Calculated properties

[r2SCAN+rVV10] Be₂Si₂AsP₃ in C2: average volume per atom = 17 Å^3/atom
[r2SCAN] Ag₂F₃ (silver fluoride) in R3̄c, (011̄2) surface: surface energy = 0.1 J/m²
[r2SCAN] NaGd4S5 in Immm: formation energy = -2.2 eV per atom
[r2SCAN] TiV₅ intermetallic in P1̄: site magnetic moment (max.) = 0.78 μ_B, Js = 0.00 T, modulus of the electron spin polarization P(EF) = 0.00 %, FM stabilisation energy against the most favourable competing order = -11 meV per magnetic atom
[r2SCAN+rVV10] Ba₄Bi₂O (barium bismuth oxide) in I4mm: density = 6.29 g/cm3, energy above the convex hull of competing phases = -60 meV per atom, cohesive energy = 4.14 eV per atom
[r2SCAN] Y2AsS in R-3m: shear modulus = 58.8 GPa, elastic modulus = 144 GPa
[r2SCAN] MnCo₂Al₄ intermetallic in R3̄m: average volume per atom = 13 Å^3/atom
[HSE06+D3] GeSeS in P2₁/c: theoretical Eg^dir = 2.87 eV, theoretical Eg^SOC = 2.47 eV, density = 4.15 g/cm3, energy above the convex hull of competing phases = 6 meV per atom [observed: GeSeS (β): density 3.6 g/cm³ (after shock compression)]
[r2SCAN+rVV10] Al₂SnTe (aluminum tin telluride) in I4̄2d: average volume per atom = 30 Å^3/atom
[PBEsol] Ca₂Zn₇Al intermetallic in P4̄m2, (100) surface: surface energy = 1.1 J/m²
[r2SCAN] V₃CP in Cmcm: average volume per atom = 11 Å^3/atom
[derived from DFT (r2SCAN)] Li₆Sn₂O₇ (lithium tin oxide) in C2/c: starting DFT (r2SCAN) gap for G0W0 = 3.02 eV
[G₀W₀@HSE06] FeAlCrO4 in Imma: minimum spin-conserving direct band gap (HSE06+G0W0) = 3.72 eV, energy separation between spin-up and spin-down conduction band minima from one-shot GW on HSE06 = 0.24 eV, Eg (G0W0/HSE06) = 3.64 eV, valence band edge spin splitting (HSE06+G0W0) = 1.74 eV
[r2SCAN] Sr4NiRe2O12 in R-3m: density = 6.88 g/cm3, energy above the convex hull of competing phases = -8 meV per atom, cohesive energy = 5.67 eV per atom
[r2SCAN] monoclinic NaNiO₂, species: O2: O₂ release energy = 3.86 eV per molecule, mass loss as O₂ in the first decomposition step = 5.3 %
[r2SCAN] Ra₈Bi₄O₁₇ (radium bismuth oxide) in Cm: magnetization M = 0.0 μB/atom